When Bi3InSe6 (P2_1/m) is calculated with r²SCAN+rVV10, the magnetization M is 0.00 Bohr magnetons per atom.
We ran r²SCAN on half-Heusler TiCoSb and found that its volumetric mass density is 7.57 g/cm³, its decomposition energy ΔEd (compound minus competing phases) is -280 meV/atom and its cohesive energy Ec is 4.64 eV per atom.
When a CuGa3As2Te2(210) slab (C2) is calculated with r²SCAN+rVV10, the surface energy per unit area is 0.68 J/m².
We ran HSE on Cd3BeTe4 (I-42m) and found that its theoretical electronic band gap is 2.00 eV.
When Mn2FeZnN (P4/mmm) is calculated with r²SCAN, the atomic volume is 11.8 A^3/atom.
When a RhSnS(100) slab (P2_1/c) is calculated with r²SCAN, the surface energy per unit area is 1.00 J/m².
When a Bi3ScMo2O12(110) slab (C2/c) is calculated with r²SCAN, the ionization potential (IP) is 8.24 eV.
We ran HSE06, on the structure from r²SCAN+U on SrV4O10 (P-1) and found that its high-frequency dielectric constant is 4.50.
When Cu2CdSiTe2S2 (C2) is calculated with r²SCAN, the high-frequency dielectric constant ε∞ (r2SCAN) is 8.74.
When a BaY2MgO5(015) slab (Immm) is calculated with r²SCAN, the surface energy per unit area is 1.14 J/m².
When PbZrO4 (I4_1/a) is calculated with r²SCAN, the formation enthalpy is -2.31 eV per atom.
We ran r²SCAN on Fe7Co (Im-3m) and found that its magnetization M is 2.53 Bohr magnetons per atom.
We ran r²SCAN on YCoGa2 (Cmmm) and found that its maximum local moment m_max is 1.22 μ_B, its net magnetization is 0.00 T, its absolute DOS spin polarization at EF is 0.00 % and its energy change from FM to the most stable non-FM ordering is -66 meV per magnetic atom.
We ran r²SCAN on K2TiO3 (Cmcm) and found that its volumetric mass density is 3.04 g/cm³, its decomposition energy ΔEd (compound minus competing phases) is -49 meV/atom and its cohesive energy Ec is 5.14 eV per atom. Measurements on it find a density of 3.1 g/cm³.
We ran r²SCAN on NbPd6Au (P4/mmm) and found that its B0 is 189 GPa.
When Pt4SeS3 (I-42m) is calculated with r²SCAN, the B0 is 136 GPa.
When Sr4Cu2O7 (Cmmm) is calculated with r²SCAN+U, the atomic volume is 16.5 A^3/atom.
We ran Ziman's formula (on r²SCAN's electron-phonon coupling, with PBEsol's spin-orbit correction) on Ba3Sn5 (Cmcm) and found that its relative increase in electron-phonon resistivity with temperature at 300 K in r²SCAN (spin-orbit correction included, if any) is 0.342 % per K.
We ran r²SCAN on a Li2LaAu(001) slab (Pmmn) and found that its work function is 2.87 eV.
We ran r²SCAN+U on MnGa2O4 (Fd-3m) and found that its modulus of rigidity is 70 GPa and its Young's modulus of elasticity is 185 GPa.
When α-BiB3O6 is calculated with r²SCAN with independent particles and HSE06's gap, at 589 nm, the birefringence at 589 nm (if below the direct band gap) is 0.119 and the refractive index at 589 nm (for photon energies below the direct gap) is 1.80.
We ran r²SCAN+rVV10 on Rb3In2Bi3 (Cmcm) and found that its daylight transmittance at a film thickness of 10 nm is 32 %, its plasmonic quality factor −ε1/ε2 at 1550 nm is 0.00, its R at 1550 nm is 36 % and its reflectance difference between polarizations at 1550 nm is 3 points.
When RbCu5Se3 (Pmma) is calculated with HSE, the theoretical smallest direct gap is 0.91 eV.
When CuGa5S8 (C2) is calculated with Boltzmann equation in r²SCAN, the relative coherence contribution to the lattice thermal conductivity at 300 K (r2SCAN) is 0.99 %, the ratio of maximum to minimum directional lattice thermal conductivity at 300 K from the Boltzmann transport equation with the r2SCAN functional is 1.27, the lowest directional κL at 300 K (r2SCAN, phonon BTE) is 9.71 W/(m K), the mean phonon Γ/ω (r2SCAN, 300 K) is 1.0 % and the r2SCAN BTE lattice thermal conductivity at 300 K, averaged over x, y and z is 10.65 W/(m K).